Task: estimate the DFT-r2SCAN result for a dilute solid solution of silicon in TiV3N4 [Pm-3m] (remark: it replaces V).
Answer: enthalpy of dissolution per solute atom at saturation 1.32 eV and solute misfit volume -1.9 Å³ per solute atom

Task: estimate the DFT-r2SCAN result for a dilute Al solute in NiB [Cmcm] (remark: it replaces Ni).
Answer: enthalpy of dissolution per solute atom at saturation 1.86 eV and solute misfit volume 4.0 Å³ per solute atom

Q: What does DFT-r2SCAN give for a dilute solid solution of gallium in monoclinic Nb6C5 [C2/m] (remark: it replaces C)?
A: The enthalpy of dissolution per solute atom at saturation is 2.79 eV and the solute misfit volume is 10.6 Å³ per solute atom.

Task: estimate the DFT-r2SCAN result for a dilute solid solution of tantalum in Zr3Zn3N [Fd-3m] (remark: it replaces Zr).
Answer: enthalpy of dissolution per solute atom at saturation 0.34 eV and solute misfit volume -3.7 Å³ per solute atom

Task: estimate the DFT-r2SCAN result for a dilute solid solution of scandium in Ti6Ni16Si7 [Fm-3m] (remark: it replaces Ti).
Answer: enthalpy of dissolution per solute atom at saturation 0.05 eV and solute misfit volume 3.7 Å³ per solute atom

Task: estimate the DFT-r2SCAN result for a dilute Cu solute in AlB2-type ZrB2 [P6/mmm] (remark: it replaces B).
Answer: enthalpy of dissolution per solute atom at saturation 1.14 eV, solute misfit volume 9.1 Å³ per solute atom and E_bind of the solute with its most strongly bound neighboring vacancy 0.38 eV

Task: estimate the DFT-r2SCAN result for a dilute solid solution of scandium in fluorite-type CoSi2 [Fm-3m] (remark: it replaces Si).
Answer: enthalpy of dissolution per solute atom at saturation 2.15 eV and solute misfit volume 10.0 Å³ per solute atom

Q: What does DFT-r2SCAN give for a dilute solid solution of germanium in NbRuP [Pnma] (remark: it replaces P)?
A: The enthalpy of dissolution per solute atom at saturation is 0.00 eV and the solute misfit volume is 4.2 Å³ per solute atom.

Task: estimate the DFT-r2SCAN result for a dilute solid solution of antimony in Ta5N6 [P63/mcm] (remark: it replaces Ta).
Answer: enthalpy of dissolution per solute atom at saturation 4.34 eV and solute misfit volume 6.1 Å³ per solute atom

Q: What does DFT-r2SCAN give for a dilute solid solution of lanthanum in SrPdIn2 [Cmcm] (remark: it replaces Sr)?
A: The enthalpy of dissolution per solute atom at saturation is 0.07 eV and the solute misfit volume is -1.8 Å³ per solute atom.

Task: estimate the r2SCAN+rVV10 result for a dilute solid solution of germanium in Td-WTe2 (remark: it replaces Te).
Answer: enthalpy of dissolution per solute atom at saturation 0.66 eV and solute misfit volume 1.1 Å³ per solute atom

Task: estimate the DFT-r2SCAN result for a dilute Al solute in L12 CrPt3 [Pm-3m] (remark: it replaces Cr).
Answer: enthalpy of dissolution per solute atom at saturation 0.14 eV and solute misfit volume -0.2 Å³ per solute atom

Q: What does DFT-r2SCAN give for a dilute solid solution of cobalt in Ti3AlC4 [Pm-3m] (remark: it replaces Al)?
A: The enthalpy of dissolution per solute atom at saturation is 1.04 eV, the solute misfit volume is -3.0 Å³ per solute atom and the solute magnetic moment is 1.4 Bohr magnetons.

Task: estimate the DFT-r2SCAN result for a dilute In solute in Sr2RhO4 [I41/acd] (remark: it replaces Rh).
Answer: enthalpy of dissolution per solute atom at saturation 0.97 eV and solute misfit volume 9.2 Å³ per solute atom

Q: What does DFT-r2SCAN give for a dilute solid solution of manganese in L12 Fe3Ga (remark: it replaces Fe)?
A: The enthalpy of dissolution per solute atom at saturation is 0.19 eV, the solute misfit volume is 1.7 Å³ per solute atom and the solute magnetic moment is 3.0 Bohr magnetons.

Task: estimate the DFT-r2SCAN result for the dilute B_Si defect in ScMnSi2 [Pbam].
Answer: enthalpy of dissolution per solute atom at saturation 1.54 eV and solute misfit volume -9.9 Å³ per solute atom

Task: estimate the DFT-r2SCAN result for a dilute solid solution of arsenic in SrCuSn2 [Cmcm] (remark: it replaces Sn).
Answer: enthalpy of dissolution per solute atom at saturation 0.60 eV and solute misfit volume -9.6 Å³ per solute atom

Task: estimate the DFT-r2SCAN result for a dilute V solute in η-AuSn4 [Ccce] (remark: it replaces Au).
Answer: enthalpy of dissolution per solute atom at saturation 0.52 eV, solute misfit volume -6.2 Å³ per solute atom and solute magnetic moment 2.2 Bohr magnetons

Task: estimate the DFT-r2SCAN result for the dilute B_Se defect in Ti3Se4 [C2/m].
Answer: enthalpy of dissolution per solute atom at saturation 2.37 eV and solute misfit volume -12.1 Å³ per solute atom

Q: What does DFT-r2SCAN give for a dilute solid solution of cobalt in MgNi3B2 [P6422] (remark: it replaces Ni)?
A: The enthalpy of dissolution per solute atom at saturation is -0.05 eV and the solute misfit volume is -0.4 Å³ per solute atom.

Task: estimate the DFT-r2SCAN result for a dilute solid solution of vanadium in rock salt ScSe (remark: it replaces Sc).
Answer: enthalpy of dissolution per solute atom at saturation 1.67 eV, solute misfit volume -1.8 Å³ per solute atom and solute magnetic moment 2.5 Bohr magnetons

Q: What does DFT-r2SCAN give for a dilute solid solution of chromium in DyFeC2 [Amm2] (remark: it replaces Fe; 4f moments left out)?
A: The enthalpy of dissolution per solute atom at saturation is 0.19 eV, the solute misfit volume is 3.3 Å³ per solute atom and the solute magnetic moment is 2.0 Bohr magnetons.

Task: estimate the DFT-r2SCAN result for a dilute solid solution of tin in WCoP [Pnma] (remark: it replaces P).
Answer: enthalpy of dissolution per solute atom at saturation 3.07 eV and solute misfit volume 10.5 Å³ per solute atom

Q: What does DFT-r2SCAN give for a dilute solid solution of copper in SrAg4Sb2 [R-3m] (remark: it replaces Ag)?
A: The enthalpy of dissolution per solute atom at saturation is 0.22 eV and the solute misfit volume is -7.5 Å³ per solute atom.

Q: What does DFT-r2SCAN give for a dilute solid solution of platinum in ZrCu2Zn [Fm-3m] (remark: it replaces Cu)?
A: The enthalpy of dissolution per solute atom at saturation is 0.59 eV and the solute misfit volume is 5.0 Å³ per solute atom.

Task: estimate the DFT-r2SCAN result for a dilute N solute on O's site in SrRuO3 [Pnma].
Answer: enthalpy of dissolution per solute atom at saturation 0.67 eV and solute misfit volume 0.1 Å³ per solute atom

Task: estimate the DFT-r2SCAN result for a dilute Rh solute in C40 TaSi2 [P6222] (remark: it replaces Ta).
Answer: enthalpy of dissolution per solute atom at saturation 1.40 eV, solute misfit volume -3.7 Å³ per solute atom and E_bind of the solute with its most strongly bound neighboring vacancy 0.74 eV

Q: What does DFT-r2SCAN give for a dilute solid solution of aluminum in YbAuIn [P-62m] (remark: it replaces In)?
A: The enthalpy of dissolution per solute atom at saturation is 0.14 eV and the solute misfit volume is -6.9 Å³ per solute atom.

Task: estimate the DFT-r2SCAN result for a dilute solid solution of copper in Yb5Pb3 [P63/mcm] (remark: it replaces Pb).
Answer: enthalpy of dissolution per solute atom at saturation 1.18 eV and solute misfit volume -11.0 Å³ per solute atom

Task: estimate the DFT-r2SCAN result for a dilute solid solution of tin in Ti3SiN [Cmcm] (remark: it replaces Si).
Answer: enthalpy of dissolution per solute atom at saturation 0.53 eV and solute misfit volume 8.5 Å³ per solute atom

Q: What does DFT-r2SCAN give for a dilute solid solution of barium in Zr4CuP [P4/mcc] (remark: it replaces Cu)?
A: The enthalpy of dissolution per solute atom at saturation is 2.61 eV and the solute misfit volume is 15.2 Å³ per solute atom.

Task: estimate the DFT-r2SCAN result for a dilute solid solution of manganese in CsCl-type RuSi (remark: it replaces Si).
Answer: enthalpy of dissolution per solute atom at saturation -0.17 eV, solute misfit volume 1.4 Å³ per solute atom and solute magnetic moment 3.8 Bohr magnetons